Mn2SSe [P4mm, tetragonal], +1% biaxial strain in the (001) plane
functional: rVV10
maximum local spin moment: 3.417 μB
energy relative to the unstrained structure: 0.878 meV/atom
average of the two in-plane principal stresses (tension taken as positive): 0.664 GPa

MnTiCaSrO6 [Pmmm, orthorhombic], +0.75% biaxial strain in the (001) plane
functional: DFT (PBEsol)
maximum local spin moment: 2.300 μB
energy relative to the unstrained structure: 1.392 meV/atom
average of the two in-plane principal stresses (tension taken as positive): 2.772 GPa